crystal, system, functional, remark, lower bound on log10(r_uptake on Cu(111) / r_uptake on SiOCH) at 150 °C, lower bound on log10(r_uptake on Cu(111) / r_uptake on SiOCH) at 250 °C, lower bound on log10(r_uptake on Cu(111) / r_uptake on SiOCH) at 350 °C, upper limit of the log10 uptake-rate ratio Cu(111)/SiOCH at 150 °C, upper limit of the log10 uptake-rate ratio Cu(111)/SiOCH at 250 °C, upper limit of the log10 uptake-rate ratio Cu(111)/SiOCH at 350 °C
clean Cu(111) vs. SiOCH modelled as methylated a-SiO2 with 2.8 Si-CH3/nm² and 1.4 OH/nm², "initial uptake of bis(ethylcyclopentadienyl)ruthenium after the inhibitor acetylacetone (enol) (100 Pa; a full layer wherever it stays), P_prec = 10 Pa", transition-state theory on rev-vdW-DF2//r²SCAN+rVV10 (no better than guessing on published processes), "this method missed its lab check on sticking probabilities; first steps on ideal surfaces, not a film's selectivity; one patch of a glass that a learned potential made; the limits are for a further step that takes 1 s or no time; the slab may have a lower form; this approach missed its lab check on selectivity; uptake on Cu(111) may be too high; uptake on SiOCH may be too high", 12.1, 11.2, 8.9, 17.2, 13.0, 10.4